When Sc8C3N [R-3m, No. 166] is calculated with r²SCAN, the bulk modulus B0 is 94 GPa.

When TiHf2C3 [P-3m1, No. 164] is calculated with r²SCAN, the bulk modulus B0 is 247 GPa.

We ran r²SCAN on C14 Laves phase Re2Y and found that its bulk modulus B0 is 214 GPa.

When BeCd3Se4 [P-43m, No. 215] is calculated with r²SCAN, the bulk modulus B0 is 57 GPa.

When MoSmO4F [P21/c, No. 14] is calculated with r²SCAN, the bulk modulus B0 is 85 GPa.

We ran r²SCAN on AgYO2 [P63/mmc, No. 194] and found that its bulk modulus B0 is 116 GPa.

We ran r²SCAN on L12 Pt3V and found that its bulk modulus B0 is 251 GPa.

When InZnLiF6 [P321, No. 150] is calculated with r²SCAN, the bulk modulus B0 is 71 GPa.